wurtzite gallium mononitride in #186 / HSE06 hybrid DFT / wavenumber of the lowest-lying optical phonon at the Brillouin zone centre (negative if imaginary) 146.8 cm-1